1. bixbyite In2O3, C_O–Sn_In complex, charge 0, spin 1/2, on the In site with 6 O at a mean 2.18 Å, about C1 symmetry, nucleus: In with 5 O at 2.12 to 2.29 Å and 1 C at 2.40 Å, 2.4 Å from the atom with the most spin: r2SCAN on HSE06 geometries NQCC of ¹¹⁵In 143 MHz, net unpaired spin inside the atomic Voronoi polyhedron 0.060 electrons
2. wurtzite AlN in P63mc, no. 186, Be_Al–Be_Al complex, charge state -1, total spin 1/2, point group approx. Cs: PBEsol on HSE06 geometries sum of Al atomic spin populations 0.03 electrons, sum of Be atomic spin populations 0.01 electrons, sum of N atomic spin populations 0.96 electrons
3. zincite (ZnO), Pt_Zn, q = -1, S = 1/2, Pt relaxed off-site, no electron-phonon scattering, defect density 1e20 cm⁻³, RTA at 300 K: r2SCAN + T-matrix and Boltzmann transport (remark: this method missed its lab check on dopants that give free carriers; the defect's scattering is probably a little low; leaves out scattering by the defect's spin or reorientation) frequency up to which the spectral thermal conductivity integrates to 50% of κ_lat 2.9 THz, phonon mean free path ℓ at which the normalised accumulated κ is 50% 22 nm
4. gas-phase reaction SiH(CH3)2(NH2) + NH3 → SiH(CH3)(NH2)2 + CH4: r2SCAN-D4//ωB97X-D3(BJ) heat of reaction ΔH at 298 K -66.8 kJ mol⁻¹
5. monoclinic HfO2, In_Hf–Ti_Hf complex, charge -1, atom: In with 7 O at 2.11 to 2.40 Å, part of the defect: r2SCAN ΔSCF (remark: such values missed their lab check, which had only other elements) In 3d binding energy minus that of indium substituting for hafnium in charge state -1 0.13 eV, initial-state In 3d binding-energy shift with respect to the In_Hf defect with charge -1 0.15 eV, final-state contribution to the In 3d core-level shift relative to In on the Hf site in charge state -1 -0.02 eV
6. O vacancy decorated with 2 F atoms in the interfacial region of Al2O3 on In0.5Ga0.5As(110), in a-Al2O3, 0.3 Å from In0.5Ga0.5As/Al2O3 interface 1 at the top In0.5Ga0.5As(110) surface: r2SCAN (remark: one site in one model; includes a wider rearrangement of the stack; not checked against measurements) binding energy (positive if bound) relative to 2 separate atoms of interstitial F 5.6 Å into the amorphous Al2O3 (Fermi level at the VBM of In0.5Ga0.5As) -0.15 eV, binding energy (positive if bound) relative to 2 separate atoms of interstitial F 5.6 Å into the amorphous Al2O3 (Fermi level at mid-gap of In0.5Ga0.5As) -0.35 eV, binding energy (positive if bound) relative to 2 separate atoms of interstitial F 5.6 Å into the amorphous Al2O3 (Fermi level at the CBM of In0.5Ga0.5As) -0.54 eV
7. low-cristobalite SiO2(101) (single-silanol coverage: 4.9 nm⁻²), band of the C-C stretch of CH3 bonded to C (the lower in wavenumber of 2 such; one mode per cell) at the reacting site after the step O-HfCl3* + iPrOH → O-HfCl2(OiPr)* + HCl (earlier: HfCl4 binds at O-H and loses Cl as HCl), computational cell 1.6 nm² in area: r2SCAN+rVV10 (remark: not checked against measurements; the product may have lower forms) I_IR per cell (E ⊥ surface) 0.0 km/mol
8. interstitial H near the Si(001)/HfSiO4 interface, 0.2 Å into the amorphous HfSiO4 from interface 1, the upper (001) face of Si against HfSiO4, bonded to 1 Hf + 1 Si at charge +1, bonded to 1 Si at charge -1: r2SCAN (remark: one site in one model; one charge is only metastable; includes a wider rearrangement of the stack; not converged with the cell's size; the same calculation in HSE06 missed its lab check) (+1/-1) charge transition level above the Si VBM 0.93 eV